With DFT (r2SCAN), we obtain for CuPt-ordered Ga₀.₅Al₀.₅As (at p = 1.5 GPa) a ΔV/V of -1.923 %. Calculations on Cd₂CaSb₂ in P3̄m1, #164 (at p = 4 GPa) with DFT (r2SCAN) yield a ΔV/V of -7.382 %. Calculations on GaZn₂LiS₄ in I4̄2m, #121 (at p = 15 GPa) with DFT (r2SCAN) yield a ΔV/V of -15.34 %. Calculations on In₆N₃PAs₂ in P31m, #157 (at p = 4 GPa) with DFT (r2SCAN) yield a ΔV/V of -4.311 %. Calculations on GaAl2BN4 in I-4 (at 6 GPa) with DFT (r2SCAN) yield a ΔV/V of -2.359 %. With r2SCAN+D3(BJ), we obtain for ordered PtS₀.₆SeTe₀.₄ in P3m1, #156 (at p = 6 GPa) a ΔV/V of -11.04 %. Calculations on InSbO₃ in R3m, #160 (at p = 1.5 GPa) with DFT (r2SCAN) yield a ΔV/V of -1.856 %. With r2SCAN+D3(BJ), we obtain for Au2BrI in P-421m (at 1 GPa) a ΔV/V of -4.476 %. With r2SCAN+rVV10, we obtain for PtSn₂SSe₅ in P3m1, #156 (at p = 4 GPa) a ΔV/V of -8.875 %. Calculations on GaCuI₄ in I4̄, #82 (at p = 2 GPa) with hybrid DFT (HSE06) yield a ΔV/V of -16.53 %. With DFT-PBEsol, we obtain for MgHgS2 in P-4m2 (at 2 GPa) a ΔV/V of -3.143 %. Calculations on Sn₂Ti₃S₅Se₅ in P3m1, #156 (at p = 4 GPa) with r2SCAN+D3(BJ) yield a ΔV/V of -8.577 %.